| formula | symmetry | system | functional | remark | ΔE_sub [eV] |
|---|---|---|---|---|---|
| AlGeP | P3m1 | Pb atom occupying a Ge lattice site (next to 1 Al and 3 Ge), 1 in every 8 substituted | DFT-HSE06 | doubtful: it includes the strain energy of another functional's geometry | 1.24 |
| magnesium peroxide | Pa-3 | Re atom occupying a Mg lattice site, 1 in every 8 substituted | DFT-PBEsol | doubtful | 3.20 |